formula & space group & case & method & remark & result \\
\hline
OH-saturated 4H-SiC(0001) surface, one OH per top Si & - & reaction O-H* + AlMe3 → O-AlMe2* + CH4 (first ligand exchange), periodic cell with a 0.98 nm² cross section & r²SCAN+rVV10 & on the hexagonally stacked one of this polytype's two terraces & TS bond length of the new H-C bond 1.34 Å; TS bond length of the new Al-O bond 2.94 Å; TS bond length of the scissile O-H bond 1.28 Å; TS bond length of the scissile Al-C bond 2.13 Å; lower bound for the imaginary frequency ν‡ at the saddle point 933 cm^-1 \\
O vacancy near the interface of amorphous HfO2 on one-layer WS2 & - & at a depth of 5.1 Å in amorphous HfO2 from interface 2, 3-fold coordinated by Hf & HSE06+D3(BJ) & one site in one model; one charge is only metastable; the defect moves or rebonds away from this site; not converged with the cell's size; a lower structure may be missing; this method missed its lab check & trap level Et(+2/+1) measured from EV of the WS2 monolayer 5.20 eV; EC − ε(+2/+1) for monolayer WS2 -3.13 eV; thermodynamic transition level ε(+2/+1) relative to the valence band maximum of amorphous HfO2 6.51 eV; depth of the (+2/+1) defect level below the conduction band edge of amorphous HfO2 -0.96 eV; trap level Et(+2/0) measured from EV of the WS2 monolayer 3.77 eV; EC − ε(+2/0) for monolayer WS2 -1.71 eV \\
Si(100) 2×1 with both atoms of every dimer bearing one Cl & - & etch step (*O)2(*SiCl)SiCl + Cl(g) → (*O)(*SiCl)SiCl2 + *O• (Cl• breaking the Si-O back bond, from the Si side; O inserted in two of its back bonds), lateral cell area of 1.18 nm² & r²SCAN+rVV10 & not checked against measurements; other bonds change too; without the halogen atom's spin-orbit coupling & reaction energy referenced to the separated reactants -2.03 eV \\
C & Fd-3m & interstitial N at the Lomer edge dislocation, Burgers vector 1/2⟨110⟩, line along ⟨110⟩, glide plane (001), core structure: 5/7 ring, one defect per 10.1 Å of line & r²SCAN & the crystal between the cell's cores is strongly sheared & N nearest-neighbour distance at the dislocation core (q = -1) 1.31 Å; net atomic charge of N at the dislocation core from Löwdin population analysis, charge state -1 -0.54 e; separation between the most favourable binding site and the centre of the dislocation core in charge state -1 0.8 Å; excess Voronoi volume, in the undecorated dislocation core, of the lowest-energy site for defect charge -1 14.1 % \\
0.25 ML O(fcc)/Ir(111)-(2×2) & - & Cl atom (bonded to Ge; 4.0 Å above the adsorbate-free surface's top heavy atom) of intact adsorbed GeCl4, at a coverage of 0.98/nm² & r²SCAN ΔSCF on r²SCAN+rVV10 geometries & not checked against measurements; at best metastable, as a reacted form is lower & Cl 2p3/2 binding energy shift relative to Cl bonded to Ge in gas-phase GeCl4 (work function of the adsorbate-free surface added) -2.77 eV; Cl 2p3/2 BE shift, initial-state part (adsorbate-free surface WF added, reference: Cl bonded to Ge in gas-phase GeCl4) -0.68 eV; Cl 2p3/2 BE shift due to final-state effects, referenced to Cl bound to Ge in GeCl4 vapor (WF of the adsorbate-free surface added to the BE) -2.09 eV \\
MoI4 + Si2H6 → Mo(SiH3)2I4 (gas phase, oxidative addition) & - & - & ωB97X-D3(BJ) & a species has a lower, rearranged form & ΔS of reaction at 1 bar and 298 K -184.2 J/(mol K); vibrational zero-point term in ΔrH 13.1 kJ mol⁻¹ \\
a-Ga-Zn-O (cation ratio Ga:Zn = 1:1) & - & O atom (bonded to 1 Ga and 2 Zn; 3.23 Å from the defect) at an O vacancy (charge 0; the missing O was bonded to 1 Ga and 2 Zn; nearest metals Ga at 1.5 Å, Zn at 1.6 Å, Zn at 1.8 Å, Zn at 2.9 Å and Zn at 3.8 Å) & r²SCAN & such values missed their lab check; a learned potential made the glass & electric quadrupole coupling constant C_Q of the O-17 nucleus 3.91 MHz; quadrupolar asymmetry 0.48 \\
ZrSiO4 & I41/amd & C migration by the interstitial mechanism, path: the lowest for long-range travel along one line, charge -2 & HSE06 & a rival form or path lies close; not checked against measurements & minimum eigenvalue of ΔPij = Pij(saddle) − ⟨Pij(ground state)⟩, averaged over orientations, P being the elastic dipole tensor (positive for expansion) -22.8 eV; intermediate principal component of the activation elastic dipole, saddle point minus orientation-averaged ground state (positive if it expands the crystal) -8.5 eV; ΔP_max, largest principal elastic dipole of the transition state after subtracting the orientation-averaged ground-state dipole (positive for dilatation of the crystal) -1.3 eV \\